Computed values

Na substituting for Ca in CaLaN4 (C2) (1 in 4) was studied in hybrid DFT (HSE06), where its density of states within about 0.4 eV of the Fermi level equals 0.363 states/eV per atom.
Within DFT (PBEsol), the (10-10) surface of Sr6RhGa2 (P-62m) (22.9 Å film) is found to have a density of states within about 0.2 eV of the Fermi level of 0.779 states/eV per atom.